Calculated properties

## HfIn2Sn (I-4m2)
HSE06 results
remark: without LO-TO splitting
top zone-centre optical mode: 149 1/cm

## Mo4IrRh3 (I4/mmm, tetragonal)
revTPSS results
density of states N(E) averaged over approximately EF ± 0.4 eV: 0.629 states/eV per atom

## Ba2Sn3O8 (C2/m, monoclinic)
PBEsol results
lowest zone-centre optic mode frequency (negative when imaginary): 92.70 1/cm
average high-frequency dielectric constant: 3.862
polarization-averaged long-wavelength refractive index: 1.965

## RhIr2 (P-3m1)
r2SCAN results
density: 19.22 g cm⁻³
average nearest-neighbour interatomic distance: 2.705 Å
a-axis lattice constant: 2.707 Å
lattice parameter c: 6.636 Å
average Rh-site bond length (12 nearest neighbors): 2.709 Å